First-principles data

HSE06 gives H interstitial near the amorphous Al₂O₃/amorphous InGaZnO₄ interface (0.5 Å deep in the amorphous InGaZnO₄ measured from interface #1, number of bonds: 1 to O for charge +1 e, 1 to Ga and 1 to Zn for charge -1 e) (remark: one site in one model; shallow levels aren't counted) a stable charge state q for any EF in the a-InGaZnO₄ gap of 1 e.
r²SCAN gives Sn_Ga defect near the interface between amorphous SiO₂ and the amorphous InGaZnO₄ beneath it (distance from interface 1 into the amorphous InGaZnO₄: 6.3 Å) (remark: one site in one model; shallow levels aren't counted) a stable charge state q for any EF in the a-InGaZnO₄ gap of 1 e.
HSE06 gives V_O with added F near the a-HfO₂/a-InGaZnO₄ interface (distance from interface 1 into the amorphous InGaZnO₄: 6.3 Å) (remark: one site in one model; shallow levels aren't counted) a stable charge state q for any EF in the a-InGaZnO₄ gap of 1 e.